First-principles data

## HfO2 (amorphous, 6.7 surface F per nm²), surface Hf atom (bonded to 5 O and F, and to Br of the adsorbate; 3.2 Å below the adsorbate-free surface's top heavy atom) beside reacted HBr (split into Br (on Hf) and H (on O)), at a coverage of 0.84/nm²
PBEsol ΔSCF on r²SCAN+rVV10 geometries results
remark: its lab check passed, but had no case like this; one small patch, and a learned potential made the glass; the surface is metastable, as it has a lower form; its calibration, in a metal, may not carry over; other products may be lower; less sure for a transition metal in a compound
EB(Hf 4f7/2) (adsorbate-free surface E_vac = 0, calibrated to one experimental line): 22.00 eV